Calculated properties

Calculations on Zn on Y's site in SrY2O4 (Pnma) with r2SCAN, against HSE06's band edges yield an acceptor transition level relative to the valence band maximum of 1.13 eV and a distance of the deepest charge transition level from the closer band edge of 1.13 eV.
With a hydrogen-like model (on r2SCAN's band mass), we obtain for a lithium dopant on a magnesium site (Li_Mg) in MgCdGe2P4 (I-4, tetragonal) (remark: a hydrogen-like estimate) an acceptor transition level relative to the valence band maximum of 0.04 eV and a distance of the deepest charge transition level from the closer band edge of 0.04 eV.
With r2SCAN, against HSE06's band edges, we obtain for an interstitial copper atom (Cu_i) in orthorhombic Y2W3O12 an acceptor transition level relative to the valence band maximum of 5.44 eV and a distance of the deepest charge transition level from the closer band edge of 1.37 eV.
With r2SCAN, against HSE06's band edges, we obtain for a cadmium dopant on an indium site (Cd_In) in InAlP2 (P-4m2, tetragonal) an acceptor transition level relative to the valence band maximum of 0.14 eV and a distance of the deepest charge transition level from the closer band edge of 0.14 eV.
Calculations on V on Mo's site in W3MoSe8 (P-6m2) with a hydrogen-like model (on r2SCAN+rVV10's band mass) (remark: a hydrogen-like estimate) yield an acceptor transition level relative to the valence band maximum of 0.10 eV and a distance of the deepest charge transition level from the closer band edge of 0.10 eV.
With a hydrogen-like model (on r2SCAN+rVV10's band mass), we obtain for Sb on Se's site in ScInSe2 (R-3m) (remark: a hydrogen-like estimate) an acceptor transition level relative to the valence band maximum of 0.00 eV and a distance of the deepest charge transition level from the closer band edge of 0.00 eV.
Calculations on a silver dopant on a magnesium site (Ag_Mg) in Mg3Se2S (Cc, monoclinic) with r2SCAN+rVV10, against HSE06's band edges yield an acceptor transition level relative to the valence band maximum of 1.66 eV and a distance of the deepest charge transition level from the closer band edge of 1.66 eV.
Calculations on a magnesium dopant on an aluminum site (Mg_Al) in In2AlN3 (Cmc2_1, orthorhombic) with r2SCAN, against HSE06's band edges yield an acceptor transition level relative to the valence band maximum of 0.50 eV and a distance of the deepest charge transition level from the closer band edge of 0.50 eV.
Calculations on an indium dopant on a tin site (In_Sn) in CdSnSbP (Cc, monoclinic) with a hydrogen-like model (on r2SCAN+rVV10's band mass) (remark: a hydrogen-like estimate) yield an acceptor transition level relative to the valence band maximum of 0.02 eV and a distance of the deepest charge transition level from the closer band edge of 0.02 eV.
With r2SCAN, against HSE06's band edges, we obtain for a zinc dopant on an indium site (Zn_In) in bixbyite In2O3 an acceptor transition level relative to the valence band maximum of 1.27 eV, a distance of the deepest charge transition level from the closer band edge of 1.27 eV, a defect luminescence band maximum of 0.63 eV and a classical carrier capture barrier ΔEb of 0.14 eV.
With r2SCAN, against HSE06's band edges, we obtain for an interstitial fluorine atom (F_i) in Bi2Si2O7 (C2/m, monoclinic) an acceptor transition level relative to the valence band maximum of 0.39 eV and a distance of the deepest charge transition level from the closer band edge of 0.39 eV.
Calculations on a zinc dopant on an aluminum site (Zn_Al) in Al4Sb3As (P-43m, cubic) with r2SCAN+rVV10, against HSE06's band edges yield an acceptor transition level relative to the valence band maximum of 0.13 eV and a distance of the deepest charge transition level from the closer band edge of 0.13 eV.